First-principles data

At the r2SCAN+rVV10 level, a neutral As atom on Sb's site in clean GaSb (110) facet (1.58 nm² cell) shows a Bader partial charge on arsenic in the outermost atomic layer of -0.63 e, a net atomic charge of As from Bader analysis, second layer of -0.73 e, a Bader charge of As in the second subsurface layer of -0.71 e, a net atomic charge of As from Bader analysis, fourth atomic layer of -0.71 e and a net atomic charge of As from Bader analysis, sixth layer of -0.71 e.